DFT results

tetragonal Ag2HgGeS4 (I-42m) by HSE12 → computed E_gap 1.6 eV